Formula & Space group & System & Method & Remark & Result \\
\hline
low-density amorphous structure of InGaZnO$_{4}$ at 5.53 grams per cubic centimetre & - & O atom (neighbours Zn at 1.97 Å (which has 4 O), In at 2.02 Å (5 O), In at 2.11 Å (5 O); H at 1.98 Å; 1.98 Å from the defect) with the most spin in its sphere at interstitial H (charge 0; as H on metal; nearest metals In at 2.1 Å, In at 2.7 Å, In at 2.8 Å, Zn at 3.0 Å and In at 3.4 Å) & LAK on r2SCAN geometries & a learned potential made the glass; this form is never the stable one in HSE06 & net s spin on the atom (in its PAW sphere) 0.010 electrons; net p spin on the atom (in its PAW sphere) 0.284 electrons \\
η-TiNi$_{3}$ & P6$_{3}$/mmc, #194 & r2SCAN structure & PBEsol + Boltzmann transport with a constant relaxation time & the same calculation in r2SCAN missed its lab check on Hall coefficients for a constant mean free path; a component's sign depends on the scattering that is assumed & ordinary weak-field Hall coefficient at 295 K (negative if electron-like) (field along a) 21.4 ×10⁻¹⁰ m³/C; ordinary weak-field Hall coefficient at 295 K (negative if electron-like) (field along c) 54.9 ×10⁻¹⁰ m³/C; ordinary weak-field Hall coefficient at 295 K (negative if electron-like) (averaged over directions) 32.6 ×10⁻¹⁰ m³/C \\
ordered Hf$_{0.5}$Zr$_{0.5}$O$_{2}$ & Pc, #7 & N in an interstitial position, polar orthorhombic phase, Hf and Zr in alternate (001) planes, charge +2, spin 1/2, about C1 symmetry, nucleus: Hf with 7 O at 2.07 to 2.30 Å, 3.09 Å from the atom with the most spin & r2SCAN on HSE06 geometries & - & net spin on the atom (in its Voronoi cell) 0.011 electrons \\
a-Si$_{3}$N$_{4}$ with 4.3 NH$_{2}$/nm² and 4.3 NH/nm² & - & bis(cyclopentadienyl)dihydridomolybdenum adsorbed on a full inhibitor layer of acetylacetone (enol) (bound by Hacac + NH2* → C5H7O2* + NH3; 3.4 per nm²), 1.16 nm² cell, gas at 10 Pa & transition-state theory on HSE06-D3(BJ)//r2SCAN+rVV10 & not checked against measurements; one patch of a glass that a learned potential made; the slab has a lower form; with estimated vibrations & log10 of the equilibrium fractional coverage by the intact molecule, ignoring reactions (250 °C) -7.2 \\
the gas-phase dissociative electron attachment e⁻ + NEt3 → CH3CHN(CH2CH3)2⁻ + H & - & parent molecule: triethylamine & ωB97M-V//ωB97X-D3(BJ) & not checked against measurements & thermochemical threshold energy at 0 K 4.05 eV \\
a-HfO$_{2}$ with a surface OH coverage of 6.7 per nm² & - & reaction O-[C3H9Si]* + Hf(NMe2)4 → O-Hf(NMe2)3* + [C3H9Si]NMe2 (Hf(NMe2)4 = tetrakis(dimethylamido)hafnium) at a full inhibitor layer of methoxytrimethylsilane (bound by SiMe3(OMe) + H* → SiC3H9* + CH4O; 2.5 per nm²), 1.19 nm² cell & optB88-vdW//r2SCAN+rVV10 & not checked against measurements; one patch of a glass that a learned potential made; other bonds change too & reaction energy (from the separated reactants to the adsorbed products) -0.54 eV; reaction energy (from the separated reactants to the separated products) -0.29 eV \\
amorphous In-Ga-Zn oxide (In:Ga:Zn = 5:1:6) & - & O atom (bonded to 1 In, 1 Ga and 2 Zn; 3.45 Å from the defect) at interstitial H (charge +1; as a hydroxyl; nearest metals Zn at 2.6 Å, Ga at 2.7 Å, Zn at 2.8 Å, Zn at 2.8 Å and In at 2.9 Å) & HSE06 on r2SCAN geometries & such values missed their lab check; a learned potential made the glass & quadrupole coupling C_Q of ¹⁷O -2.01 MHz \\
the reaction RuCp2* → Ru(Cp)* + (Cp)* on Ru(0001) precovered with 1.3 (Cp) per nm² & - & 1.59 nm² cell & rev-vdW-DF2 & this method missed its lab check on clean surfaces' barriers; DFT didn't follow the whole path & activation barrier from the adsorbed reactant 1.30 eV; energy of the transition state relative to the gas-phase reactant 0.59 eV \\
dissociation of adsorbed Ta(NH$_{3}$)Br$_{3}$ to adsorbed TaBr$_{3}$ and NH$_{3}$ on N-terminated ε-TaN(10-11) & - & - & harmonic transition-state theory on optB88-vdW//rev-vdW-DF2 & the same calculation in rev-vdW-DF2 missed its lab check on barriers & log10 of the forward rate constant in s⁻¹ (200 °C) 5.1; log10 of the forward rate constant in s⁻¹ (300 °C) 6.7; log10 of the forward rate constant in s⁻¹ (400 °C) 7.8; log10 of the backward rate constant in s⁻¹ (300 °C, per site at unit coverages) 2.6 \\
charge-compensated La/Ga co-doped polar orthorhombic Hf$_{0.5}$Zr$_{0.5}$O$_{2}$ (Pca2_1) with La on 3.12% and Ga on 3.12% of cation sites and vacancies on 1.56% of O sites & - & stress-free, one quasi-random Hf15Zr15LaGaO63 cell, single domain, axis 1 the long one and 3 along the polarization as counted from fluorite & DFT (LDA) & not checked against measurements & elastic constant C11 375 GPa; elastic constant C22 356 GPa; elastic constant C33 344 GPa; elastic constant C23 114 GPa; elastic constant C13 114 GPa; elastic constant C12 150 GPa \\
[Sn(OH)$_{3}$]⁻ dissolved in water & - & trigonal pyramidal, singlet & ωB97M-V/SMD//B3LYP-D4 with 12 explicit outer waters & - & mean total intrinsic atomic orbital charge on the outer waters -0.45 e \\
In-Zn-O in the amorphous phase (In:Zn at. ratio 1:2) & - & O atom (bonded to 2 In and 2 Zn; 3.73 Å from the defect) at an O vacancy (charge 0; the missing O was bonded to 2 In and 2 Zn; nearest metals In at 2.0 Å, Zn at 2.0 Å, Zn at 2.1 Å, In at 2.4 Å and Zn at 3.4 Å) & DFT-r2SCAN & not checked against measurements; a learned potential made the glass; it may ionize in a larger cell; with the core hole its sign may differ & initial-state O 1s binding-energy shift (relative to its element's mean in the defect-free film) 0.14 eV; initial-state O 1s binding-energy shift (relative to the same atom without the defect) 0.02 eV \\